DFT results

When USbBi [P4/nmm] (+3.6% biaxial strain in the (100) plane, other dimensions held) is calculated with DFT (PBEsol), the density of states within about 0.2 eV of the Fermi level is 2.753 states/eV per atom, the spin polarisation near the Fermi level is 86.46 %, the largest spin moment on one atom is 2.040 μB, the energy relative to the unstrained cell is 32.02 meV/atom and the mean in-plane stress, positive in tension is 4.846 GPa.

When hexagonal Al2AgAuO4 [P-6m2] is calculated with r2SCAN meta-GGA, the density is 7.932 g/cm³, the mean distance to the nearest neighbour is 1.967 Å, the lattice constant a is 2.889 Å and the lattice constant c is 12.24 Å.

When tetragonal Hf2PdSb3 [P-4m2] is calculated with r2SCAN meta-GGA, the density of states within about 0.2 eV of the Fermi level is 0.461 states/eV per atom, the shear modulus (Hill average) is 40.12 GPa, the Young's modulus (Hill average) is 107.4 GPa, the elastic constant C11 is 151.9 GPa, the elastic constant C12 is 105.2 GPa and the elastic constant C13 is 76.59 GPa.

We ran DFT (PBEsol) on Ca2MgGeN [P4/mmm] (remark: without LO-TO splitting) and found that its top optical phonon is 637 cm⁻¹.

We ran r2SCANh on rhombohedral In2Ga2S3Se [R3m] and found that its calculated smallest direct gap is 1.760 eV.

We ran HSE06 hybrid DFT on tetragonal Li2MnSiSe4 [I-42m] (+0.75% (001) biaxial strain) and found that its lattice constant a is 5.704 Å, its lattice constant c is 11.52 Å, its density is 3.658 g/cm³, its mean distance to the nearest neighbour is 2.383 Å, its shortest distance from Mn to its first shell of neighbours is 2.600 Å and its longest distance from Mn to its first shell of neighbours is 2.600 Å.

We ran PET-OMat-S (machine-learned potential) on hexagonal TaCoSn [P-62m] and found that its volume is 16.4 Å³ per atom.

We ran r2SCAN meta-GGA on orthorhombic Sr2ZrSnO6 [Pmm2] (remark: doubtful) and found that its volume is 13.9 Å³ per atom.